Relaxed structures from a DFT study of these cases:
- an N vacancy with added H near the interface of Si3N4 on the polar faces of Al0.25Ga0.75N
- an N vacancy near the interface of Si3N4 on the polar faces of Al0.25Ga0.75N

They can include metastable forms and reference structures, such as a clean host or a free molecule. Learned potentials proposed many of the starting structures, and made any amorphous part.

A periodic cell (Al20Ga55H22N145Si50), relaxed in r2SCAN:
292
Lattice="11.4786 0 0 -0.4415 11.4701 0 -0.3003 -0.2072 23.7841" pbc="T T T"
H 7.229 10.334 0.006
N 10.188 1.196 0.471
N 0.035 6.622 0.546
N 9.169 4.403 0.68
N 6.978 1.982 0.773
N 3.827 2.712 0.826
N 0.744 3.513 0.837
N 6.082 5.028 0.761
N 2.107 8.897 0.833
N 10.546 9.678 0.81
N 4.301 11.071 0.765
N 1.621 0.415 0.933
N 3.087 5.803 0.932
N 8.289 7.37 0.908
N 5.226 8.04 0.898
N 7.45 10.423 0.988
Ga 8.727 2.497 1.24
Ga 10.124 7.855 1.327
Al 9.23 10.965 1.301
Ga 6.524 0.282 1.421
Ga 3.346 0.89 1.423
Al 0.392 1.674 1.356
Ga 5.677 3.19 1.393
Ga 10.944 4.865 1.402
Ga 7.825 5.572 1.44
Al 4.747 6.268 1.441
Ga 1.781 7.048 1.378
Al 0.821 10.187 1.405
Ga 2.571 4.095 1.451
Ga 6.968 8.634 1.53
Ga 3.883 9.329 1.486
N 8.764 2.523 3.245
N 9.2 10.943 3.217
N 0.333 1.76 3.267
N 5.635 3.329 3.347
N 10.941 4.85 3.309
N 10.075 7.846 3.284
N 0.832 10.081 3.315
N 6.498 0.215 3.363
N 3.463 0.961 3.37
N 2.55 4.064 3.398
N 7.799 5.553 3.361
N 4.794 6.335 3.362
N 1.708 7.116 3.367
N 6.917 8.62 3.438
N 3.864 9.326 3.409
Ga 1.657 0.45 3.915
Ga 10.069 1.248 3.933
Ga 6.969 2.024 3.925
Ga 9.177 4.294 3.949
Al 3.012 5.836 3.927
Ga 10.516 9.655 3.921
Ga 3.875 2.76 3.98
Ga 0.778 3.525 3.967
Al 6.057 5.065 3.966
Ga -0.062 6.615 3.991
Ga 8.302 7.351 3.969
Al 5.183 8.086 4.004
Al 2.104 8.861 3.993
Ga 7.426 10.443 3.957
Ga 4.313 11.15 4.023
N 6.062 5.059 5.848
N 1.652 0.471 5.885
N 10.057 1.242 5.881
N 6.946 1.976 5.89
N 3.853 2.764 5.92
N 0.734 3.563 5.92
N 9.216 4.316 5.896
N 2.952 5.861 5.851
N -0.075 6.574 5.94
N 8.291 7.375 5.903
N 5.142 8.144 5.88
N 2.117 8.861 5.895
N 10.492 9.663 5.87
N 7.381 10.475 5.905
N 4.324 11.142 5.971
Al 6.5 0.233 6.516
Ga 0.342 1.753 6.55
Ga 8.721 2.514 6.504
Ga 5.626 3.276 6.529
Ga 2.531 4.066 6.522
Al 10.941 4.822 6.533
Ga 7.83 5.569 6.487
Ga 4.729 6.335 6.514
Al 1.67 7.108 6.505
Ga 10.067 7.889 6.529
Ga 6.927 8.664 6.484
Al 3.844 9.382 6.516
Ga 0.784 10.157 6.545
Ga 9.171 10.932 6.532
Ga 3.411 0.978 6.557
N 6.474 0.248 8.413
N 8.708 2.523 8.44
N 10.942 4.824 8.435
N 7.772 5.569 8.417
N 1.65 7.112 8.403
N 6.874 8.662 8.419
N 3.855 9.353 8.405
N 3.366 1.021 8.516
N 0.365 1.724 8.514
N 5.576 3.31 8.482
N 2.567 4.03 8.48
N 4.769 6.337 8.471
N 10.034 7.935 8.469
N 0.781 10.205 8.516
N 9.164 10.94 8.479
Ga 9.142 4.329 9.027
Al 6.053 5.056 9.049
Ga 8.232 7.388 8.984
Al 5.157 8.117 9.013
Ga 10.036 1.26 9.103
Ga 6.928 2.028 9.078
Al 3.848 2.776 9.105
Ga 0.8 3.536 9.125
Ga 2.963 5.836 9.1
Ga -0.126 6.646 9.074
Ga 2.089 8.878 9.111
Ga 7.37 10.448 9.051
Ga 4.254 11.158 9.061
Al 1.658 0.471 9.153
Ga 10.492 9.709 9.196
N 6.075 5.036 10.94
N 8.193 7.428 10.874
N 5.125 8.122 10.894
N 10.016 1.335 11.045
N 6.983 2.025 11.038
N 3.848 2.783 10.999
N 9.134 4.335 10.951
N -0.158 6.716 11.022
N 7.365 10.482 10.992
N 4.202 11.077 11.005
N 1.61 0.465 11.061
N 0.785 3.519 11.118
N 2.896 5.877 11.055
N 2.1 8.827 11.085
N 10.475 9.789 11.223
Ga 10.917 4.881 11.485
Ga 4.734 6.314 11.549
Ga 6.892 8.678 11.515
Ga 6.397 0.239 11.564
Al 0.302 1.731 11.639
Al 8.725 2.602 11.589
Ga 5.615 3.262 11.642
Ga 7.811 5.673 11.573
Al 3.851 9.297 11.589
Ga 3.392 0.988 11.718
Al 1.574 7.098 11.685
Ga 9.862 8.008 11.719
Ga 2.576 4.081 11.797
Ga 0.865 10.144 11.846
Ga 9.058 11.078 11.754
H 0.211 1.528 13.221
H 3.466 1.059 13.274
N 6.143 0.073 13.428
N 8.879 2.907 13.406
N 10.873 5.042 13.435
N 8.277 5.892 13.436
N 5.081 6.207 13.442
N 6.716 8.815 13.426
N 1.35 7.116 13.589
N 3.949 8.72 13.561
N 5.574 3.213 13.663
N 2.981 4.351 13.677
N 8.882 -0.111 13.769
H 0.059 4.337 13.777
N 1.486 9.792 13.818
H 6.555 3.409 13.891
Si 9.166 4.529 13.91
Si 9.089 7.4 13.923
H 4.099 9.671 13.94
Si 5.455 7.755 14.028
Si 6.854 10.457 14.073
Si 4.617 4.709 14.189
Si -0.2 6.63 14.173
H 0.517 2.579 14.347
Si 2.338 8.339 14.319
H 9.199 10.916 14.321
Si 5.796 1.308 14.573
Si 8.69 1.645 14.607
N 0.617 3.324 15.052
Si 2.236 3.871 15.131
Si 0.894 10.594 15.128
N 1.537 0.783 15.399
N 7.213 1.686 15.359
N 9.325 4.397 15.582
N 8.672 7.965 15.615
N 10.678 10.615 15.577
N 10.078 1.804 15.73
N 3.421 2.713 15.701
N 5.754 7.66 15.731
N 6.63 10.173 15.749
N 4.697 0.427 15.774
N 4.753 4.828 15.936
Si 10.637 3.407 16.01
N -0.15 6.815 16.041
N 2.817 8.021 16.015
Si -0.114 0.794 16.129
Si 3.065 1.153 16.135
H 9.082 5.135 16.224
H 0.654 7.457 16.151
Si 7.135 8.588 16.235
N 1.991 5.195 16.305
Si 4.424 7.914 16.737
Si 5.343 10.858 16.741
Si 4.599 3.317 16.827
Si 9.854 7.626 16.825
N 1.32 9.994 16.766
H 6.474 2.074 16.906
Si 3.515 5.368 17.061
Si 0.587 5.557 17.183
Si -0.318 10.216 17.197
N 4.299 9.554 17.374
N 11.079 4.119 17.501
Si 2.569 9.162 17.473
N 5.734 2.34 17.597
H 6.857 6.024 17.662
N 2.634 1.335 17.787
N -0.12 0.326 17.881
N 9.44 6.418 17.937
N 4.109 6.687 17.948
N 10.405 8.902 17.857
N 6.908 0.088 18.029
N 7.186 8.736 17.969
N 3.556 3.983 18.057
H 2.05 0.615 18.183
H 8.783 2.08 18.434
N 0.658 6.661 18.523
Si 7.956 5.969 18.639
Si 7.43 10.335 18.72
Si 2.714 2.716 18.785
Si 10.056 3.828 18.949
Si 5.968 1.255 18.994
N 9.62 2.159 19.009
N 8.373 4.409 19.192
N 2.127 8.825 19.206
Si 10.383 0.663 19.301
Si 10.59 6.47 19.264
N 9.026 10.636 19.381
Si 6.541 8.11 19.542
Si 10.162 9.278 19.554
Si 4.32 6.261 19.677
N 5.011 -0.075 19.802
N 1.325 3.014 19.812
Si 1.655 7.245 19.854
N 3.818 2.297 20.001
N 5.462 4.886 20.019
N 10.932 4.927 19.954
N 7.532 6.846 20.083
N 4.936 7.913 20.109
N 6.676 9.732 20.15
N 6.424 2.455 20.238
N 2.622 5.843 20.163
N 9.936 7.74 20.191
Si 7.127 4.026 20.296
N 2.169 0.302 20.362
Si 1.15 4.624 20.487
N 0.009 9.866 20.519
Si 1.753 10.05 20.453
Si 3.805 0.732 20.643
Si 4.92 3.352 20.612
Si 4.818 9.729 20.642
Si 1.155 1.583 20.904
N 11.013 0.927 21.005
H -0.345 10.691 21.021
Si 8.713 7.349 21.328
H 0.215 8.224 21.417
N 0.741 7.35 21.454
N 3.173 9.859 21.529
Si 7.288 10.077 21.758
N 8.389 0.266 21.998
N 7.361 4.316 22.033
N 0.788 4.812 22.193
N 9.561 6.011 22.219
N 8.231 8.73 22.167
N 5.562 10.141 22.246
H 7.577 0.813 22.309
N 4.092 0.931 22.325
N 4.525 3.639 22.265
Si 9.817 1.247 22.378
N 1.681 2.287 22.391
N 10.114 3.024 22.376
H 5.483 6.137 22.383
Si -0.148 6.226 22.521
Si 8.964 4.391 22.694
Si 5.772 4.747 22.793
Si 4.075 10.817 22.802
Si 3.437 2.404 22.889
Si 0.377 3.332 22.9
H 1.881 8.663 23.596
H 10.191 9.444 23.57
H 7.932 7.322 23.682
H 4.952 7.889 23.661

A periodic cell (Al20Ga55H22N145Si50, charge +4), relaxed in HSE06:
292
Lattice="11.4786 0 0 -0.4415 11.4701 0 -0.3003 -0.2072 23.7841" pbc="T T T"
H 7.344 10.303 0.033
N 10.2 1.193 0.483
N 0.038 6.63 0.552
N 9.172 4.405 0.686
N 6.998 1.979 0.8
N 3.84 2.715 0.839
N 6.091 5.027 0.768
N 10.573 9.679 0.847
N 4.312 11.083 0.776
N 0.748 3.519 0.857
N 8.315 7.372 0.938
N 5.255 8.043 0.93
N 2.133 8.899 0.863
N 1.646 0.415 0.968
N 3.104 5.806 0.975
N 7.484 10.416 1.024
Ga 8.745 2.496 1.258
Al 9.264 10.964 1.342
Ga 6.552 0.274 1.428
Al 0.413 1.673 1.371
Ga 5.698 3.188 1.408
Ga 10.95 4.87 1.413
Ga 1.797 7.052 1.388
Ga 10.145 7.862 1.358
Al 0.85 10.188 1.439
Ga 3.37 0.895 1.451
Ga 2.586 4.096 1.469
Ga 7.837 5.575 1.454
Al 4.768 6.272 1.465
Ga 3.912 9.331 1.505
Ga 6.996 8.628 1.564
N 0.372 1.756 3.286
N 8.807 2.517 3.264
N 10.977 4.849 3.327
N 10.117 7.843 3.32
N 0.876 10.078 3.35
N 9.246 10.937 3.258
N 6.545 0.206 3.379
N 3.511 0.957 3.395
N 5.68 3.323 3.365
N 2.591 4.053 3.416
N 7.842 5.549 3.381
N 4.843 6.33 3.387
N 1.747 7.114 3.39
N 3.916 9.325 3.433
N 6.968 8.613 3.476
Ga 1.704 0.45 3.912
Ga 10.113 1.245 3.944
Ga 7.015 2.014 3.927
Al 3.059 5.829 3.917
Ga 10.564 9.648 3.942
Ga 3.923 2.757 3.987
Ga 0.82 3.52 3.963
Ga 9.216 4.286 3.954
Al 6.105 5.056 3.978
Ga -0.016 6.61 4
Ga 8.348 7.341 3.989
Al 5.231 8.079 4.018
Al 2.159 8.857 3.999
Ga 7.469 10.437 3.97
Ga 4.364 11.145 4.035
N 1.72 0.465 5.898
N 10.12 1.232 5.906
N 7.016 1.963 5.911
N 3.926 2.755 5.938
N 0.801 3.544 5.928
N 9.277 4.301 5.916
N 6.136 5.044 5.874
N 3.027 5.844 5.857
N 8.362 7.362 5.947
N 5.215 8.13 5.909
N 2.19 8.856 5.912
N 10.559 9.651 5.914
N 7.446 10.459 5.933
N -0.008 6.563 5.972
N 4.395 11.134 5.998
Al 6.574 0.222 6.522
Ga 3.48 0.97 6.544
Ga 0.41 1.737 6.54
Ga 8.786 2.501 6.507
Ga 5.698 3.259 6.525
Ga 2.598 4.051 6.501
Al 11.01 4.797 6.509
Ga 7.899 5.551 6.49
Ga 4.802 6.319 6.502
Al 1.756 7.097 6.475
Ga 10.14 7.874 6.531
Ga 6.995 8.653 6.487
Al 3.921 9.371 6.514
Ga 0.865 10.154 6.525
Ga 9.229 10.927 6.526
N 6.574 0.227 8.444
N 11.032 4.785 8.425
N 1.772 7.099 8.386
N 3.951 9.337 8.424
N 3.457 1.01 8.524
N 0.447 1.695 8.53
N 8.793 2.51 8.47
N 5.673 3.288 8.505
N 2.648 4.008 8.48
N 7.867 5.55 8.455
N 4.866 6.314 8.483
N 10.142 7.909 8.547
N 6.971 8.637 8.455
N 0.885 10.2 8.532
N 9.233 10.929 8.503
Ga 9.246 4.305 9.012
Al 6.141 5.032 9.04
Ga 0.029 6.575 8.968
Ga 8.309 7.36 8.959
Al 5.247 8.091 9
Ga 4.346 11.152 9.025
Al 1.76 0.469 9.145
Ga 10.121 1.249 9.098
Ga 7.02 2.006 9.087
Al 3.939 2.761 9.074
Ga 0.887 3.501 9.091
Ga 3.068 5.807 9.058
Ga 2.188 8.863 9.083
Ga 10.597 9.741 9.106
Ga 7.451 10.419 9.068
N 8.367 7.392 10.932
N 5.241 8.088 10.909
N 3.952 2.77 10.996
N 9.276 4.326 10.972
N 6.188 5.019 10.968
N 3.006 5.835 11.025
N 0.042 6.638 10.965
N 4.304 11.07 10.985
N 1.738 0.463 11.097
N 10.108 1.294 11.058
N 7.091 1.991 11.087
N 0.864 3.485 11.106
N 2.207 8.814 11.089
N 7.46 10.407 11.056
Ga 10.152 7.91 11.195
N 10.577 9.745 11.286
Ga 11.057 4.855 11.494
Ga 7.939 5.608 11.505
Ga 4.819 6.278 11.529
Ga 6.994 8.608 11.525
Al 3.965 9.298 11.522
Ga 6.502 0.178 11.581
Al 0.391 1.706 11.633
Al 8.841 2.586 11.582
Ga 5.718 3.238 11.618
Al 1.741 7.074 11.643
Ga 3.535 0.981 11.653
Ga 2.638 4.042 11.715
Ga 0.975 10.145 11.825
Ga 9.139 11.05 11.752
H 0.28 1.492 13.215
H 3.918 1.188 13.311
N 6.074 -0.038 13.407
N 9.039 2.99 13.399
N 8.413 5.868 13.427
N 6.892 8.235 13.438
N 11.071 5.126 13.517
N 4.976 6.117 13.463
N 4.097 8.796 13.538
N 2.894 4.258 13.628
N 1.601 7.146 13.573
N 5.543 3.174 13.707
N 9.009 0.032 13.807
H 0.093 4.254 13.757
H 4.401 9.744 13.84
N 1.548 9.862 13.789
H 6.5 3.397 13.99
Si 9.365 4.572 13.958
Si 5.387 7.638 14.046
Si 4.505 4.64 14.177
Si 8.037 7.277 14.163
Si 2.467 8.49 14.195
Si 5.487 1.324 14.363
H 0.431 2.47 14.378
H 9.297 11.014 14.365
Si 0.584 6.246 14.547
Si 6.937 11.249 14.477
Si 8.817 1.751 14.565
N 7.205 1.439 15.07
N 0.553 3.233 15.062
Si 2.17 3.742 15.06
Si 0.876 10.571 15.126
N 1.5 0.755 15.405
N 9.284 4.34 15.614
N 10.664 10.584 15.556
N 3.37 2.672 15.664
N 8.516 7.902 15.66
N 4.631 0.434 15.756
N 10.048 1.783 15.808
N 5.701 7.673 15.755
N 6.593 10.215 15.773
N 4.608 4.831 15.91
N -0.326 6.743 15.918
N 2.823 8.031 15.944
N 1.783 5.32 16.03
Si 10.617 3.372 16.082
H 2.233 7.218 16.076
Si -0.136 0.754 16.164
Si 3.004 1.123 16.162
H 9.143 5.103 16.264
Si 7.037 8.659 16.301
Si 4.465 3.335 16.825
Si 9.845 7.57 16.766
Si 4.404 7.923 16.797
N 1.297 9.956 16.759
Si 5.277 10.906 16.772
H 6.361 2.112 16.925
Si 3.359 5.386 16.984
Si 0.395 5.648 17.151
Si -0.355 10.169 17.189
N 4.229 9.571 17.329
N 11.074 4.124 17.526
N 5.613 2.372 17.574
Si 2.533 9.246 17.596
H 6.839 6.037 17.656
N 2.544 1.336 17.787
N 10.307 8.88 17.803
N -0.146 0.28 17.881
N 3.301 4.004 17.95
N 9.423 6.397 17.921
N 3.931 6.695 17.909
N 6.811 0.138 18.031
N 7.082 8.778 17.994
H 1.938 0.627 18.174
N 0.611 6.712 18.482
H 8.692 2.106 18.63
Si 7.932 5.972 18.645
Si 7.344 10.379 18.745
Si 2.611 2.706 18.803
Si 5.838 1.295 19.019
N 9.633 2.169 19.003
Si 10.037 3.84 18.983
N 8.35 4.412 19.199
N 2.095 8.845 19.238
Si 10.357 0.656 19.321
Si 10.554 6.495 19.277
N 8.961 10.652 19.35
Si 10.084 9.282 19.518
Si 6.493 8.117 19.577
Si 4.245 6.256 19.682
N 4.934 -0.084 19.786
N 3.84 2.288 19.901
N 1.28 3.013 19.857
Si 1.595 7.251 19.858
N 5.388 4.891 19.962
N 10.922 4.957 19.951
N 7.49 6.847 20.077
N 4.869 7.911 20.063
N 6.383 2.48 20.217
N 2.558 5.848 20.152
N 9.869 7.756 20.175
N 6.612 9.748 20.164
Si 7.095 4.042 20.304
N 2.117 0.323 20.368
Si 1.115 4.637 20.517
N -0.049 9.879 20.458
Si 1.695 10.074 20.489
Si 3.752 0.738 20.648
Si 4.878 3.368 20.61
Si 4.76 9.746 20.663
N 10.975 0.907 21.024
Si 1.104 1.583 20.951
H -0.418 10.687 20.98
Si 8.668 7.352 21.342
N 0.673 7.351 21.414
H 0.132 8.214 21.368
N 3.122 9.885 21.539
Si 7.239 10.089 21.777
N 8.358 0.266 22.024
N 7.33 4.325 22.027
N 0.757 4.822 22.208
N 9.532 6.018 22.218
N 8.166 8.728 22.16
N 5.511 10.149 22.244
H 7.553 0.814 22.348
N 4.065 0.951 22.314
N 4.486 3.648 22.252
Si 9.792 1.24 22.415
N 1.659 2.295 22.414
N 10.098 3.021 22.385
H 5.444 6.126 22.372
Si -0.185 6.229 22.536
Si 8.944 4.391 22.703
Si 5.747 4.746 22.807
Si 4.045 10.84 22.821
Si 3.416 2.413 22.912
Si 0.353 3.339 22.926
H 1.902 8.681 23.628
H 10.237 9.459 23.609
H 7.958 7.326 23.714
H 4.989 7.887 23.695

A periodic cell (Al20Ga55H22N145Si50, charge +3, net moment 1 μB), relaxed in HSE06:
292
Lattice="11.4786 0 0 -0.4415 11.4701 0 -0.3003 -0.2072 23.7841" pbc="T T T"
H 7.312 10.308 0.033
N 10.209 1.192 0.481
N 0.05 6.625 0.541
N 9.184 4.402 0.686
N 7.004 1.973 0.806
N 3.846 2.708 0.844
N 0.76 3.516 0.849
N 6.099 5.019 0.77
N 10.577 9.674 0.842
N 4.321 11.07 0.788
N 8.319 7.366 0.932
N 5.258 8.035 0.931
N 2.138 8.894 0.862
N 1.651 0.409 0.968
N 3.111 5.8 0.973
N 7.486 10.412 1.02
Ga 8.753 2.492 1.255
Ga 10.152 7.854 1.348
Al 9.266 10.96 1.333
Ga 6.556 0.269 1.437
Al 0.419 1.67 1.367
Ga 5.703 3.183 1.409
Ga 10.961 4.865 1.407
Ga 1.801 7.046 1.385
Al 0.853 10.183 1.437
Ga 3.376 0.887 1.451
Ga 2.592 4.089 1.468
Ga 7.844 5.568 1.452
Al 4.775 6.263 1.465
Ga 3.915 9.32 1.512
Ga 7.001 8.623 1.56
N 0.371 1.751 3.284
N 8.806 2.511 3.264
N 10.977 4.843 3.321
N 10.116 7.836 3.311
N 0.874 10.072 3.347
N 9.242 10.932 3.251
N 6.544 0.2 3.386
N 3.509 0.95 3.396
N 5.678 3.317 3.367
N 2.589 4.049 3.416
N 7.841 5.543 3.378
N 4.841 6.324 3.388
N 1.745 7.108 3.386
N 3.913 9.317 3.438
N 6.965 8.608 3.47
Ga 1.701 0.443 3.916
Ga 10.112 1.238 3.945
Ga 7.013 2.009 3.93
Al 3.056 5.824 3.92
Ga 10.561 9.643 3.937
Ga 3.919 2.751 3.989
Ga 0.817 3.515 3.965
Ga 9.216 4.282 3.955
Al 6.104 5.051 3.98
Ga -0.019 6.603 3.998
Ga 8.346 7.336 3.985
Al 5.231 8.073 4.021
Al 2.154 8.85 4.003
Ga 7.469 10.43 3.974
Ga 4.36 11.139 4.039
N 1.71 0.458 5.9
N 10.113 1.224 5.905
N 7.005 1.956 5.911
N 3.913 2.748 5.937
N 0.791 3.539 5.929
N 9.267 4.296 5.916
N 6.126 5.039 5.873
N 3.015 5.84 5.857
N 8.352 7.356 5.935
N 5.21 8.126 5.909
N 2.179 8.85 5.914
N 10.55 9.646 5.902
N 7.44 10.451 5.936
N -0.017 6.556 5.963
N 4.385 11.128 5.998
Al 6.564 0.213 6.525
Ga 0.401 1.734 6.547
Ga 8.777 2.493 6.507
Ga 5.685 3.253 6.527
Ga 2.587 4.046 6.508
Al 11 4.794 6.516
Ga 7.889 5.551 6.494
Ga 4.79 6.314 6.505
Al 1.742 7.09 6.483
Ga 10.129 7.869 6.528
Ga 6.991 8.643 6.497
Al 3.912 9.364 6.518
Ga 0.849 10.147 6.535
Ga 9.225 10.917 6.536
Ga 3.469 0.964 6.552
N 6.557 0.217 8.441
N 11.012 4.784 8.431
N 1.747 7.092 8.392
N 3.939 9.33 8.422
N 3.44 1.003 8.527
N 0.433 1.696 8.533
N 8.776 2.498 8.464
N 5.651 3.281 8.5
N 2.631 4.005 8.482
N 7.847 5.552 8.454
N 4.846 6.311 8.479
N 10.123 7.905 8.509
N 6.964 8.626 8.463
N 0.861 10.192 8.536
N 9.227 10.915 8.509
Ga 9.219 4.299 9.008
Al 6.119 5.027 9.037
Ga -0.011 6.587 8.986
Ga 8.319 7.358 8.986
Al 5.236 8.084 9.007
Ga 4.329 11.144 9.037
Ga 10.108 1.238 9.102
Ga 6.998 1.998 9.082
Al 3.917 2.757 9.088
Ga 0.872 3.503 9.107
Ga 3.048 5.804 9.067
Ga 2.171 8.86 9.083
Ga 10.575 9.704 9.144
Ga 7.44 10.414 9.072
Al 1.739 0.462 9.154
N 5.227 8.081 10.911
N 3.92 2.77 11.003
N 9.223 4.312 10.955
N 6.148 5.005 10.952
N 2.987 5.836 11.031
N 0.004 6.631 10.963
N 8.361 7.384 10.952
N 4.282 11.06 10.99
N 1.709 0.46 11.096
N 10.09 1.291 11.059
N 7.059 1.982 11.07
N 0.847 3.492 11.123
N 2.189 8.812 11.08
N 7.445 10.41 11.053
N 10.561 9.734 11.293
Ga 10.128 7.89 11.42
Ga 11.001 4.834 11.483
Ga 7.886 5.599 11.511
Ga 4.799 6.271 11.544
Ga 6.98 8.61 11.53
Al 3.947 9.287 11.532
Ga 6.478 0.173 11.58
Al 0.372 1.711 11.646
Al 8.804 2.572 11.567
Ga 5.687 3.226 11.618
Al 1.711 7.071 11.619
Ga 3.505 0.976 11.685
Ga 2.625 4.052 11.768
Ga 0.963 10.144 11.83
Ga 9.127 11.045 11.76
H 0.262 1.526 13.23
H 3.814 1.153 13.294
N 6.085 -0.006 13.414
N 8.97 2.961 13.381
N 10.85 5.202 13.439
N 6.918 8.28 13.44
N 8.195 5.803 13.454
N 5.009 6.114 13.464
N 1.462 7.167 13.539
N 4.069 8.751 13.536
N 5.566 3.152 13.721
N 2.945 4.306 13.66
N 9.019 0.015 13.809
N 1.558 9.867 13.796
H 0.02 4.5 13.881
Si 9.219 4.552 13.932
H 4.328 9.701 13.866
H 6.535 3.378 13.961
Si 5.424 7.633 14.043
Si 8.154 7.338 14.082
Si 4.551 4.648 14.217
Si -0.041 6.71 14.168
Si 2.421 8.45 14.204
H 0.469 2.644 14.305
Si 5.556 1.343 14.408
H 9.312 11 14.366
Si 6.947 11.224 14.479
Si 8.835 1.735 14.565
N 0.557 3.409 14.99
N 7.241 1.411 15.11
Si 2.188 3.899 15.119
Si 0.894 10.607 15.12
N 1.513 0.798 15.398
N 10.677 10.622 15.538
N 9.241 4.338 15.593
N 3.364 2.734 15.697
N 5.699 7.668 15.75
N 8.509 7.904 15.658
N 4.645 0.467 15.754
N 10.102 1.831 15.762
N 6.586 10.2 15.773
N -0.356 6.786 15.862
N 2.802 7.973 15.948
Si 10.629 3.439 16.033
N 4.703 4.823 15.953
H 2.293 7.08 16.003
Si 3.017 1.176 16.148
Si -0.113 0.787 16.152
H 9.078 5.106 16.23
N 1.958 5.289 16.258
Si 7.035 8.637 16.293
N 1.296 9.97 16.741
Si 4.543 3.315 16.833
Si 9.83 7.582 16.762
Si 4.404 7.91 16.785
Si 5.273 10.899 16.768
H 6.432 2.049 16.937
Si 3.463 5.343 17.094
Si 0.484 5.694 17.069
Si -0.358 10.186 17.166
N 4.208 9.565 17.293
N 11.083 4.184 17.476
N 5.688 2.341 17.573
Si 2.517 9.219 17.56
H 6.831 6.032 17.674
N 2.586 1.333 17.79
N 10.3 8.903 17.79
N -0.134 0.298 17.865
N 9.412 6.413 17.917
N 4.024 6.699 17.948
N 6.813 0.112 18.035
N 7.082 8.769 17.995
N 3.494 3.964 18.055
H 1.984 0.62 18.174
N 0.609 6.749 18.438
Si 7.937 5.977 18.647
H 8.698 2.139 18.668
Si 7.358 10.368 18.742
Si 2.691 2.69 18.817
Si 10.065 3.868 18.932
Si 5.858 1.282 19.031
N 9.664 2.194 18.972
N 8.372 4.422 19.203
Si 10.571 6.502 19.238
N 2.112 8.845 19.223
Si 10.371 0.672 19.299
N 8.976 10.666 19.343
Si 10.098 9.289 19.506
Si 6.51 8.117 19.581
Si 4.28 6.266 19.704
N 4.967 -0.109 19.809
N 1.338 3.015 19.848
Si 1.601 7.252 19.821
N 3.892 2.24 19.931
N 10.956 4.966 19.922
N 5.423 4.893 20.012
N 2.569 5.852 20.124
N 7.505 6.848 20.086
N 4.895 7.918 20.105
N 6.422 2.476 20.225
N 9.89 7.758 20.161
N 6.644 9.742 20.173
Si 7.121 4.046 20.309
N 2.14 0.313 20.374
N -0.034 9.882 20.447
Si 1.142 4.639 20.493
Si 1.712 10.065 20.479
Si 4.913 3.351 20.62
Si 3.779 0.7 20.674
Si 4.786 9.73 20.676
Si 1.131 1.586 20.936
N 10.994 0.919 21.007
H -0.396 10.697 20.962
Si 8.696 7.353 21.331
N 0.692 7.35 21.397
H 0.144 8.208 21.352
N 3.14 9.879 21.543
Si 7.268 10.081 21.781
N 8.38 0.262 22.024
N 7.351 4.322 22.037
N 0.779 4.817 22.191
N 9.554 6.013 22.208
N 8.203 8.726 22.166
H 7.575 0.809 22.348
N 4.08 0.932 22.339
N 4.506 3.632 22.262
N 5.535 10.135 22.26
Si 9.813 1.241 22.404
N 1.675 2.287 22.411
N 10.116 3.022 22.385
H 5.456 6.123 22.389
Si -0.164 6.225 22.515
Si 8.963 4.39 22.702
Si 5.763 4.74 22.806
Si 4.063 10.821 22.833
Si 3.43 2.401 22.915
Si 0.373 3.338 22.915
H 1.91 8.679 23.627
H 10.237 9.452 23.604
H 7.963 7.321 23.707
H 4.988 7.88 23.696
